hydroxylated α-Al<sub>2</sub>O<sub>3</sub>(0001) (15.3 bridging OH/nm²), band of the bend of OH bonded to two Al (the higher in wavenumber of 2 such; 5 modes per cell) at the reacting site before the step O-H* + RuCp2 → O-Ru(C5H5)* + CpH, 1.4 nm² cell / r²SCAN+rVV10 (remark: not checked against measurements) / infrared intensity I<sub>⊥</sub> (per cell, field perpendicular to the surface plane): 60 km/mol
S adsorbed on clean Nb(110), coverage 4.3 nm⁻², removal of one surface atom as Nb(g), 0.92 nm² cell / rev-vdW-DF2//r²SCAN+rVV10 (remark: not checked against measurements; an upper bound) / removal energy at the easiest site found, with any ligands taken from the surface: 8.53 eV
a 6-atom Mg cluster on Ir(111), unreacted with the surface / r²SCAN+rVV10 (remark: this method missed its lab check) / relative energy of the upright or heaped isomer with respect to the flat-lying isomer: 1.37 eV
Si3N4 on the polar faces of Al0.25Ga0.75N, interstitial H (charge -1; 5.1 Å into the Al0.25Ga0.75N from the interface at the metal face (0001) of Al0.25Ga0.75N; nearest its centre are H at 0.0 Å, Al at 1.8 Å and Ga at 1.9 Å) in a stack / PBEsol on HSE06 geometries (remark: atoms' shifts narrowly missed their lab check; one small model of the interface) / defect-induced Al 2p BE shift in the initial-state approximation (one atom, 1.8 Å from the defect center): -0.54 eV / defect-induced initial-state Ga 2p binding-energy shift averaged over 2 atoms 1.9 Å from the defect center: -0.66 eV / change in N 1s binding energy on introducing the defect (initial-state model, single-atom value, 3rd highest among 3 kinds of site 2.3 Å from the defect centre): -0.81 eV / defect-induced ΔE<sub>B</sub>(N 1s) (initial state, one atom 2.3 Å from the defect center, 2nd highest of 3 distinct values there): -0.70 eV / initial-state N 1s binding-energy shift caused by the defect (mean over 2 atoms 2.3 Å from the defect's centre, the highest in value of 3 sorts there): -0.50 eV / defect-induced N 1s XPS binding energy shift in the initial-state approximation for the one atom of the lower-valued of 2 types located 2.4 Å from the center of the defect: -0.68 eV